BeCN2 (space group I-42d); HSE06 hybrid DFT; lattice parameter a: 7.765 Å; c-axis lattice parameter: 5.021 Å; ρ: 2.152 g cm⁻³; mean NN distance: 1.343 Å; shortest interatomic distance d_min: 1.216 Å
β′-Mg9Si5, copper on the magnesium site (11-fold site), 1 out of 18; r2SCAN meta-GGA; lattice parameter a: 7.151 Å; c-axis lattice parameter: 12.08 Å; mean dopant-site bond length (CN = 11): 3.026 Å; relative variation of the volume per atom: -0.385 %
Al3NiRhIr (space group P3m1, No. 156); r2SCAN meta-GGA; lattice parameter a: 4.178 Å; c-axis lattice parameter: 5.129 Å
Al4CuAg3La2 (space group C222, No. 21); r2SCAN meta-GGA; lattice parameter a: 6.264 Å; lattice parameter b: 6.265 Å; c-axis lattice parameter: 10.59 Å